formula & symmetry & system & theory & E_form [eV] \\
\hline
Cd6S5Se & P2/m & neutral H interstitial, 48-atom cell, from the pure elements & r²SCAN & 0.84 \\